Task: estimate the PET-OMAD-S (machine-learned potential) result for orthorhombic magnesium cadmium oxide (Mg6CdO7) (Immm, No. 71) (remark: without LO-TO splitting).
Answer: highest zone-center phonon 637 cm-1